DFT results

With HSE06 ΔSCF on r2SCAN+rVV10 geometries, we obtain for a surface Ti atom (bonded to 5 O, and to O of the adsorbate; 2.6 Å below the adsorbate-free surface's top heavy atom) beside reacted MoO2Cl2 (turned into Cl2FMoO2 (with F from the slab, on F and Ti)) on fluorinated anatase TiO2(101) surface holding 5.2 bridging and 5.2 terminal F per nm² (coverage 0.86 per nm²) (remark: its lab check passed, but had no case like this; other products may be lower; less sure for a transition metal in a compound) a Ti 2p3/2 binding energy shift relative to the substrate peak of 0.11 eV.

Calculations on a surface Ti atom (bonded to 5 N, and to O of the adsorbate; level with the adsorbate-free surface's top heavy atom) beside the adsorbed product of the step CoCp(CO)2 → Co(C5H5)(CO)* + CO* on clean TiN(100) slab (coverage 0.86 per nm²) with PBEsol ΔSCF on r2SCAN+rVV10 geometries (remark: its lab check passed, but had no case like this; the product may have lower forms) yield a Ti 2p3/2 binding energy shift relative to the substrate peak of 0.26 eV.